Computed values

Tl2NiMnO6 [R3] by r²SCAN+U → smallest energy separation to the next band among states near the valence band maximum 0.00 eV, hole effective mass in the lightest direction 1.54 m_e, largest principal effective mass of holes 1.62 m_e, energy separation between the highest and second-highest valence bands at the VBM k-point 0.32 eV, energy of the lowest opposite-spin conduction state above the conduction band minimum 0.07 eV, energy separation between the VBM and the opposite-spin valence band edge 0.42 eV
TeI (tellurium monoiodide) [C2/m] by r²SCAN+D4 → smallest energy separation to the next band among states near the valence band maximum 0.33 eV, hole effective mass in the lightest direction 0.45 m_e, largest principal effective mass of holes 0.78 m_e, energy separation between the highest and second-highest valence bands at the VBM k-point 0.52 eV, averaged effective mass of the heavier carrier type (electron or hole) 0.57 m_e
InCrO3 [R-3] by r²SCAN+U+rVV10 → smallest energy separation to the next band among states near the valence band maximum 0.13 eV, hole effective mass in the lightest direction 2.10 m_e, largest principal effective mass of holes 3.11 m_e, energy separation between the highest and second-highest valence bands at the VBM k-point 0.37 eV
α-germanium selenide by r²SCAN+D4 → smallest energy separation to the next band among states near the valence band maximum 0.22 eV, hole effective mass in the lightest direction 0.06 m_e, largest principal effective mass of holes 4.04 m_e, energy separation between the highest and second-highest valence bands at the VBM k-point 0.47 eV, mean in-plane effective mass of electrons m_e* 0.21 m_e
CuHgSeBr [Pmma] by r²SCAN+D4 → smallest energy separation to the next band among states near the valence band maximum 0.00 eV, hole effective mass in the lightest direction 0.93 m_e, largest principal effective mass of holes 28.44 m_e, energy separation between the highest and second-highest valence bands at the VBM k-point 0.15 eV, mean in-plane effective mass of electrons m_e* 0.34 m_e
Cr2TeO6 [P42/mnm] by r²SCAN+U → smallest energy separation to the next band among states near the valence band maximum 0.00 eV, hole effective mass in the lightest direction 3.79 m_e, largest principal effective mass of holes 20.65 m_e, energy separation between the highest and second-highest valence bands at the VBM k-point 0.09 eV, energy of the lowest opposite-spin conduction state above the conduction band minimum 0.00 eV, energy separation between the VBM and the opposite-spin valence band edge 0.00 eV
BiI3 [Cmcm] by r²SCAN+D4 → smallest energy separation to the next band among states near the valence band maximum 0.01 eV, hole effective mass in the lightest direction 0.84 m_e, largest principal effective mass of holes 2.46 m_e, energy separation between the highest and second-highest valence bands at the VBM k-point 0.20 eV
ArAs2 [P63/mmc] by r²SCAN+D4 → smallest energy separation to the next band among states near the valence band maximum 0.00 eV, hole effective mass in the lightest direction 0.28 m_e, largest principal effective mass of holes 46.27 m_e, energy separation between the highest and second-highest valence bands at the VBM k-point 0.00 eV, mean in-plane effective mass of electrons m_e* 0.23 m_e
Ga2IBr [P-1] by r²SCAN+D4 → smallest energy separation to the next band among states near the valence band maximum 1.80 eV, hole effective mass in the lightest direction 0.08 m_e, largest principal effective mass of holes 2.27 m_e, energy separation between the highest and second-highest valence bands at the VBM k-point 1.90 eV, average in-plane hole effective mass 0.15 m_e, energy of the lowest opposite-spin conduction state above the conduction band minimum 0.00 eV
LuSeI [Pmmn] by r²SCAN+D4 → smallest energy separation to the next band among states near the valence band maximum 0.03 eV, hole effective mass in the lightest direction 0.31 m_e, largest principal effective mass of holes 2.07 m_e, energy separation between the highest and second-highest valence bands at the VBM k-point 0.10 eV, in-plane electron effective mass anisotropy ratio (max/min) 4.2, lightest in-plane electron effective mass 0.30 m_e
tetragonal AgI [P4/nmm] by r²SCAN+D4 → smallest energy separation to the next band among states near the valence band maximum 0.00 eV, hole effective mass in the lightest direction 0.72 m_e, largest principal effective mass of holes 0.93 m_e, energy separation between the highest and second-highest valence bands at the VBM k-point 0.00 eV, average in-plane hole effective mass 0.72 m_e
Y2GeI2 [R-3m] by r²SCAN+D4 → smallest energy separation to the next band among states near the valence band maximum 0.00 eV, hole effective mass in the lightest direction 0.66 m_e, largest principal effective mass of holes 13.39 m_e, energy separation between the highest and second-highest valence bands at the VBM k-point 0.00 eV, mean in-plane effective mass of electrons m_e* 0.27 m_e
Tl2MnVCl6 [Fm-3m] by r²SCAN+U+rVV10 → smallest energy separation to the next band among states near the valence band maximum 0.00 eV, hole effective mass in the lightest direction 4.12 m_e, largest principal effective mass of holes 4.12 m_e, energy separation between the highest and second-highest valence bands at the VBM k-point 0.00 eV
LiH2PO2 [C2/m] by r²SCAN+D4 → smallest energy separation to the next band among states near the valence band maximum 0.28 eV, hole effective mass in the lightest direction 3.94 m_e, largest principal effective mass of holes 6.29 m_e, energy separation between the highest and second-highest valence bands at the VBM k-point 0.55 eV, in-plane m*_h,max/m*_h,min 1.6, in-plane m*_h,min 3.94 m_e
ZnGa5Se6 [P-3m1] by r²SCAN+D4 → smallest energy separation to the next band among states near the valence band maximum 0.12 eV, hole effective mass in the lightest direction 0.32 m_e, largest principal effective mass of holes 1.65 m_e, energy separation between the highest and second-highest valence bands at the VBM k-point 0.39 eV, energy of the lowest opposite-spin conduction state above the conduction band minimum 0.00 eV, energy separation between the VBM and the opposite-spin valence band edge 0.00 eV
2H-LiNbS2 by r²SCAN+D4 → smallest energy separation to the next band among states near the valence band maximum 0.66 eV, hole effective mass in the lightest direction 0.55 m_e, largest principal effective mass of holes 0.63 m_e, energy separation between the highest and second-highest valence bands at the VBM k-point 0.99 eV
Bi2S2BrCl [P3m1] by r²SCAN+D4 → smallest energy separation to the next band among states near the valence band maximum 0.15 eV, hole effective mass in the lightest direction 1.92 m_e, largest principal effective mass of holes 4.97 m_e, energy separation between the highest and second-highest valence bands at the VBM k-point 0.27 eV, average in-plane hole effective mass 1.92 m_e
Cd3Se2Br2 [P-4m2] by r²SCAN+D4 → smallest energy separation to the next band among states near the valence band maximum 0.00 eV, hole effective mass in the lightest direction 0.79 m_e, largest principal effective mass of holes 3.62 m_e, energy separation between the highest and second-highest valence bands at the VBM k-point 0.00 eV, mean in-plane effective mass of electrons m_e* 0.19 m_e
Hg2Br [C2/m] by r²SCAN+D4 → smallest energy separation to the next band among states near the valence band maximum 1.92 eV, hole effective mass in the lightest direction 0.11 m_e, largest principal effective mass of holes 2.21 m_e, energy separation between the highest and second-highest valence bands at the VBM k-point 2.04 eV, average in-plane hole effective mass 0.22 m_e
niobium trisulfide-I [P-1] by r²SCAN+D4 → smallest energy separation to the next band among states near the valence band maximum 0.04 eV, hole effective mass in the lightest direction 1.52 m_e, largest principal effective mass of holes 10.96 m_e, energy separation between the highest and second-highest valence bands at the VBM k-point 0.60 eV, average in-plane hole effective mass 2.74 m_e
Zn3Te2I2 [P-4m2] by r²SCAN+D4 → smallest energy separation to the next band among states near the valence band maximum 0.00 eV, hole effective mass in the lightest direction 0.63 m_e, largest principal effective mass of holes 2.19 m_e, energy separation between the highest and second-highest valence bands at the VBM k-point 0.00 eV, average in-plane hole effective mass 0.63 m_e, energy of the lowest opposite-spin conduction state above the conduction band minimum 0.00 eV
hematite (iron(III) oxide) by r²SCAN+U → smallest energy separation to the next band among states near the valence band maximum 0.15 eV, hole effective mass in the lightest direction 1.63 m_e, largest principal effective mass of holes 2.34 m_e, energy separation between the highest and second-highest valence bands at the VBM k-point 0.60 eV
rhombohedral lanthanum ferrite [R-3c] by r²SCAN+U → smallest energy separation to the next band among states near the valence band maximum 0.07 eV, hole effective mass in the lightest direction 0.98 m_e, largest principal effective mass of holes 1.16 m_e, energy separation between the highest and second-highest valence bands at the VBM k-point 0.13 eV
Cs2HgMnCl6 [Fm-3m] by r²SCAN+U+rVV10 → smallest energy separation to the next band among states near the valence band maximum 0.64 eV, hole effective mass in the lightest direction 0.59 m_e, largest principal effective mass of holes 0.59 m_e, energy separation between the highest and second-highest valence bands at the VBM k-point 0.76 eV